## non-crystalline Ti36W54N10, melt-quench model
GGA-PBEsol results
remark: its elements have begun to separate, so it may depend on the cell's size; a learned potential made the glass
minimum N–N nearest-neighbour separation: 2.52 Å
closest N···Ti contact: 1.91 Å
closest N···W contact: 1.99 Å
minimum Ti–Ti nearest-neighbour separation: 2.42 Å
closest Ti···W contact: 2.39 Å
minimum W–W nearest-neighbour separation: 2.40 Å